{"compound": "ordered InSe0.5S0.5", "space_group": "Pm", "system": "free-standing 2D crystal, 2L", "method": "r2SCAN+D3(BJ)", "electron effective mass [m_e]": 0.20}
{"compound": "H2O6V2Zr", "space_group": "P-3m1", "method": "LAK", "electron effective mass [m_e]": 1.51}